## monoclinic Hf4Pt3Pd [Pm, #6]
r2SCAN results
computed energy band gap: 0.0 eV

## tetragonal Zr2MnZn [P4/mmm, #123], 2.5 GPa
r2SCAN results
ΔV/V: -1.776 %

## orthorhombic Ca2CuO3 [Immm, #71], 10 GPa
PBEsol+DMFT results
remark: doubtful: the run may have ended in a false, metastable or unconverged electronic or spin state
maximum dynamically screened moment of a d shell in the paramagnetic state: 0.356 μB
largest instantaneous d-shell magnetic moment: 0.830 μB
mass enhancement factor: 3.125

## CaRuCuSi2 [I-4m2], -1% biaxial strain in the (001) plane
WC+SOC results
density of states within about 0.2 eV of the Fermi energy: 0.546 states/eV per atom

## Sc4Ir3RhPt4Zn4 [P-43m]
r2SCAN results
a-axis lattice constant: 6.261 Å
ρ_calc: 12.87 g/cm^3
mean nearest-neighbour distance: 2.706 Å

## tetragonal V5Ru3 [P4/mmm, #123], +2.25% (001) biaxial strain
HSE06 results
mean atomic volume: 13 Å³/atom

## rhombohedral CoRhCl6 [R-3, #148], 3 GPa
r2SCAN results
a-axis lattice constant: 5.811 Å
unit-cell parameter c: 15.69 Å
ρ_calc: 4.066 g/cm^3
mean nearest-neighbour distance: 2.327 Å
minimum first-shell distance around Co: 2.360 Å
d_max from Co to its first coordination shell: 2.360 Å

## monoclinic CrAu5 [Pm, #6]
HSE06 results
density of states within about 0.4 eV of the Fermi energy: 0.253 states/eV per atom
largest local spin magnetic moment μ_spin: 4.104 μB

## tetragonal Y2NiAl4Si2 [I4/mmm, #139]
PBEsol results
formation enthalpy: -0.7 eV/atom

## rhombohedral Zr5Al2Ge3 [R-3m, #166]
HSE06 results
computed energy band gap: 0.0 eV

## monoclinic ZrTaAg8 [C2/m, #12]
r2SCAN results
lowest zone-centre optic mode frequency (negative when imaginary): 46.96 1/cm

## trigonal Al2CuGeO5 [P3m1, #156]
rev-vdW-DF2 results
formation enthalpy: -1.9 eV/atom